Relaxed structures from a DFT study of these cases:
- a (110) superlattice of perovskite BaTiO3 and BaZrO3; 2 and 2 cation planes in turn, stress-free
- perovskite BaZrO3; stress-free

They can include metastable forms, forms that only their symmetry keeps from distorting, and reference structures, such as a clean host or a free molecule. Many lattices were held, and may come from another functional. Learned potentials proposed many of the starting structures, and made any amorphous part.

A crystal, started in the perovskite structure (Ba2TiZrO6), loosely relaxed in PBEsol with the lattice free:
{"group": "P2_1/m", "cell": {"a": 4.15, "b": 5.741, "c": 11.492, "beta": 90.1}, "sites": [["Ba", "2e", 0.0033, 0.25, 0.1187], ["Ba", "2e", 0.0055, 0.75, 0.368], ["O", "2b", 0.5, 0, 0], ["O", "2d", 0.5, 0, 0.5], ["O", "2e", 0.0018, 0.75, 0.6322], ["O", "2e", 0.0245, 0.25, 0.8791], ["O", "4f", 0.4923, 0.5119, 0.2416], ["Ti", "2e", 0.4638, 0.25, 0.8793], ["Zr", "2e", 0.4995, 0.25, 0.3699]]}

A crystal, started in the perovskite structure (Ba2TiZrO6), relaxed in PBEsol with the lattice free:
{"group": "Pma2", "cell": {"a": 5.738, "b": 11.487, "c": 4.158}, "sites": [["Ba", "2c", 0.25, 0.1188, 0.0161], ["Ba", "2c", 0.25, 0.6321, 0.0062], ["O", "2a", 0, 0, 0.4886], ["O", "2b", 0, 0.5, 0.496], ["O", "2c", 0.25, 0.3679, 0.9981], ["O", "2c", 0.25, 0.8796, 0.972], ["O", "4d", 0.0121, 0.7584, 0.4904], ["Ti", "2c", 0.25, 0.8795, 0.5357], ["Zr", "2c", 0.25, 0.3699, 0.5016]]}

A crystal, started in the perovskite structure (Ba2TiZrO6), relaxed in r2SCAN+rVV10 with the lattice free:
{"group": "Pma2", "cell": {"a": 5.756, "b": 11.523, "c": 4.171}, "sites": [["Ba", "2c", 0.25, 0.1189, 0.0141], ["Ba", "2c", 0.25, 0.6316, 0.0048], ["O", "2a", 0, 0, 0.4898], ["O", "2b", 0, 0.5, 0.4972], ["O", "2c", 0.25, 0.3686, 0.9983], ["O", "2c", 0.25, 0.8794, 0.9707], ["O", "4d", 0.012, 0.7584, 0.4916], ["Ti", "2c", 0.25, 0.8794, 0.5359], ["Zr", "2c", 0.25, 0.3699, 0.5011]]}

A crystal, started in the perovskite structure (Ba2TiZrO6), relaxed in LDA with the lattice free:
{"group": "Pma2", "cell": {"a": 5.694, "b": 11.4, "c": 4.115}, "sites": [["Ba", "2c", 0.25, 0.1187, 0.0147], ["Ba", "2c", 0.25, 0.6324, 0.0054], ["O", "2a", 0, 0, 0.4893], ["O", "2b", 0, 0.5, 0.496], ["O", "2c", 0.25, 0.3675, 0.9983], ["O", "2c", 0.25, 0.8797, 0.9753], ["O", "4d", 0.0125, 0.7587, 0.4907], ["Ti", "2c", 0.25, 0.8798, 0.5336], ["Zr", "2c", 0.25, 0.3697, 0.5011]]}
